First-principles data

PBEsol on r²SCAN+rVV10 geometries gives a polar Pca2_1 Hf0.5Zr0.5O2(001) slab between the Ti faces of two TiN(111) electrodes shorted together (8 cation planes thick, ordered alloy, rock-salt TiN strained to fit the film, abrupt single-domain model, polarization counted from cubic fluorite, with 1/6 O removed for each outermost cation at its top interface, polarized away from the top interface) (remark: not checked against measurements; the film became distorted at an interface; the reference film became distorted at an interface) an n-type Schottky barrier shift at the top interface with respect to the stoichiometric case of -0.04 eV.
TASK on r²SCAN+rVV10 geometries predicts that a shorted capacitor of polar (Pca21) Hf0.5Zr0.5O2 (001) between W(110) electrodes (8 cation planes thick, ordered alloy, bcc W strained to fit the film, abrupt single-domain model, polarization counted from cubic fluorite, with 1 O added for each outermost cation at its top interface, polarized toward the top interface) (remark: not checked against measurements) has an n-type Schottky barrier shift at the top interface with respect to the stoichiometric case of -0.52 eV.
PBEsol on r²SCAN+rVV10 geometries gives the Ru/o-Hf0.5Zr0.5O2/Ru stack in short circuit ((111)-oriented Pca2_1 film, (0001)-oriented metal) (6 cation planes thick, ordered alloy, hcp Ru strained to fit the film, abrupt single-domain model, polarization counted from cubic fluorite, with 1/2 O added for each outermost cation at its top interface, polarized toward the top interface) (remark: not checked against measurements) an n-type Schottky barrier shift at the top interface with respect to the stoichiometric case of 0.37 eV.